Calculated properties

Formula	System	Method	Remark	Result
otherwise clean Si(001)-2×1, with its top layer of Ge	reaction SiHCl2* → SiHCl* + Cl* (decomposition of an adsorbed fragment; the group's Cl moves to a surface Ge atom that is three or more bonds from its site, and its Si atom bonds to a surface Ge atom that is two bonds from its site) at the two atoms of one dimer (Ge-SiHCl2 and Ge-H), 2.36 nm² cell	transition-state theory on rev-vdW-DF2//r2SCAN+rVV10	r2SCAN+rVV10 missed its lab check on barriers; the reference surface relaxed to a lower form	base-10 logarithm of the barrier-crossing rate constant in s⁻¹ at 400 °C 7.0
α-cristobalite SiO2(101) at a hydroxyl coverage of 4.9 nm⁻² (one OH per silanol Si)	reaction O-H* + BCl3 + NMe3 → O-BCl2* + NMe3·HCl (first ligand exchange), 1.63 nm² supercell	transition-state theory on rev-vdW-DF2//r2SCAN+rVV10	r2SCAN+rVV10 missed its lab check on barriers; a higher saddle may lie on the way; other bonds change too	decadic logarithm of the unimolecular rate constant (s⁻¹) for reaction of the adsorbed complex at 100 °C 4.3; decadic logarithm of the unimolecular rate constant (s⁻¹) for reaction of the adsorbed complex at 200 °C 6.5; decadic logarithm of the unimolecular rate constant (s⁻¹) for reaction of the adsorbed complex at 300 °C 7.9; decadic logarithm of the unimolecular rate constant (s⁻¹) for reaction of the adsorbed complex at 400 °C 8.9
H-terminated Si(100)-(2×1) with one H per dimer atom	reaction Si-H* + SiH2Me2 → Si-SiHMe2* + H2 (ligand exchange on a hydrogen-ended surface), 1.18 nm² supercell	transition-state theory on rev-vdW-DF2//r2SCAN+rVV10	not checked against measurements	decadic logarithm of the unimolecular rate constant (s⁻¹) for reaction of the adsorbed complex at 300 °C -5.2; decadic logarithm of the unimolecular rate constant (s⁻¹) for reaction of the adsorbed complex at 400 °C -2.5
β-Si3N4(0001) surface with 6.0 OH groups and 6.0 NH groups per nm²	etch step (*N)2(*NH)Si(OH) + H2O(g) + H2O(g) → (*N)2Si(OH)2···*NH2 + H2O(g) (H2O adding across the Si-N back bond (to *NH), with a second H2O as the proton's relay), 1.50 nm² surface cell	transition-state theory on rev-vdW-DF2//r2SCAN+rVV10	r2SCAN+rVV10 missed its lab check on barriers; a higher saddle may lie on the way; the surface is metastable, as it has a lower form	decadic logarithm of the barrier-crossing rate constant in s⁻¹ from the adsorbed state at 25 °C -33.7; decadic logarithm of the barrier-crossing rate constant in s⁻¹ from the adsorbed state at 250 °C -14.3; decadic logarithm of the barrier-crossing rate constant in s⁻¹ from the adsorbed state at 600 °C -4.0
Ge(111), with one H on each top Ge atom	etch step (*Ge)2GeF2 + HF(g) + H2O(g) → (*Ge)GeF3 + *GeH + H2O(g) (HF breaking the Ge-Ge back bond, with H2O as the proton's relay; once the site has reacted with 1 HF), 1.25 nm² cell	transition-state theory on r2SCAN+rVV10	this method missed its lab check on barriers; a lower path may exist	decadic logarithm of the barrier-crossing rate constant in s⁻¹ from the adsorbed state at 25 °C -17.7; decadic logarithm of the barrier-crossing rate constant in s⁻¹ from the adsorbed state at 250 °C -5.3; decadic logarithm of the barrier-crossing rate constant in s⁻¹ from the adsorbed state at 600 °C 1.4
hydroxylated anatase TiO2(001), with 4.7 terminal OH per nm²	reaction O-Ti(OiPr)3* → O-Ti(OH)(OiPr)2* + MeCH=CH2 (alkene elimination; following O-H* + Ti(OiPr)4 → O-Ti(OiPr)3* + iPrOH; the grafted Ti is bonded to one O and one OH of the surface), 1.28 nm² cell	transition-state theory on rev-vdW-DF2//r2SCAN+rVV10	not checked against measurements; the forward barrier counts from a state in which a bond has already changed	log k (base 10, s⁻¹) relative to an intermediate as the starting state, T = 100 °C -8.1; log k (base 10, s⁻¹) relative to an intermediate as the starting state, T = 200 °C -3.6; log k (base 10, s⁻¹) relative to an intermediate as the starting state, T = 300 °C -0.6; log k (base 10, s⁻¹) relative to an intermediate as the starting state, T = 400 °C 1.5
hydroxylated α-Al2O3(0001) surface bearing 15.3 bridging OH per nm²	reaction O-H* + TiBr4 → O-TiBr3* + HBr (first ligand exchange), 1.37 nm² supercell	transition-state theory on HSE06-D3(BJ)//r2SCAN+rVV10	r2SCAN+rVV10 missed its lab check on barriers	decadic logarithm of the unimolecular rate constant (s⁻¹) for reaction of the adsorbed complex at 100 °C 1.8; decadic logarithm of the unimolecular rate constant (s⁻¹) for reaction of the adsorbed complex at 200 °C 4.3; decadic logarithm of the unimolecular rate constant (s⁻¹) for reaction of the adsorbed complex at 300 °C 5.9; decadic logarithm of the unimolecular rate constant (s⁻¹) for reaction of the adsorbed complex at 400 °C 7.0
hydroxylated monoclinic HfO2(-111), with 2.3 terminal OH, 2.3 bridging OH and 2.3 H2O per nm²	reaction O-H* + TiCl4 → O-TiCl3* + HCl (first ligand exchange), 1.31 nm² cell	transition-state theory on rev-vdW-DF2//r2SCAN+rVV10	r2SCAN+rVV10 missed its lab check on barriers; a lower path may exist; other bonds change too	decadic logarithm of the unimolecular rate constant (s⁻¹) for reaction of the adsorbed complex at 100 °C 2.4; decadic logarithm of the unimolecular rate constant (s⁻¹) for reaction of the adsorbed complex at 200 °C 4.6; decadic logarithm of the unimolecular rate constant (s⁻¹) for reaction of the adsorbed complex at 300 °C 5.9; decadic logarithm of the unimolecular rate constant (s⁻¹) for reaction of the adsorbed complex at 400 °C 6.9
hydroxylated bixbyite In2O3(111) with 3.4×10¹⁴ cm⁻² bridging OH groups	reaction OH* + NH3 → NH2* + H2O (surface group's replacement), 1.78 nm² surface cell	transition-state theory on rev-vdW-DF2//r2SCAN+rVV10	not checked against measurements; the barrier may be largely the molecule's release from another site; the products lie above the transition state	log k (base 10, s⁻¹) referenced to the adsorbed state, T = 400 °C 5.6